DFT results

SevenNet-l3i5 (machine-learned potential) gives GeSi11 (space group No. 156) a lowest optical phonon at the zone centre (negative if imaginary) of 58.27 cm⁻¹.

PBEsol gives Mg2Zn3O5 (space group No. 44) (+1% biaxial strain in the (010) plane, other dimensions held) a mean electron mass of 0.23 m_e.

SevenNet-0 (machine-learned potential) gives SrMgTi2O6 (space group No. 107) (remark: without LO-TO splitting) a top optical phonon of 825 cm-1.

MACE-MPA-0+D3(BJ) (machine-learned potential) predicts that WMo3S8 (space group No. 44) (+2.4% biaxial strain in the (010) plane, other dimensions held) has an energy relative to the unstrained cell of 21.56 meV/atom and a mean in-plane stress, positive in tension of 7.539 GPa.

PET-OMAD-S (machine-learned potential) gives Cr2WMoN4 (space group No. 156) (+2.4% biaxial strain in the (0001) plane, other dimensions held) an energy relative to the unstrained cell of 23.38 meV/atom and a mean in-plane stress, positive in tension of 16.59 GPa.

PET-OMat-S (machine-learned potential) predicts that FeCo2Ni (space group No. 99) has a lowest optical phonon at the zone centre (negative if imaginary) of 134.7 cm⁻¹.

PBE+D3(BJ) predicts that TaWSSe3 (space group No. 156) (-3% uniaxial strain along [11-20]) has a lattice constant a of 3.314 Å, a lattice constant c of 12.56 Å, a density of 8.976 g/cm³, a mean distance to the nearest neighbour of 2.505 Å, a shortest distance from W to its first shell of neighbours of 2.526 Å and a longest distance from W to its first shell of neighbours of 2.550 Å.

PBE+D3(BJ) predicts that Zr2SSe3 (space group P3m1) has an energy of formation of -1.27 eV/atom.

HSE06@PBE gives an isolated sheet of Sn2SO (-2% biaxial strain in its plane) a theoretical band gap of 1.98 eV.

PBE+D3 predicts that an isolated sheet of SbInSe2Te (+0.5% biaxial strain in its plane) (remark: doubtful) has an electron affinity of 4.98 eV.

LDA predicts that ZrGe2SiO8 (space group No. 44) has a volume of 9.6 Å³/atom.

r²SCAN predicts that Sr3CuFe2O6 (space group No. 123) has a theoretical band gap of 0.00 eV.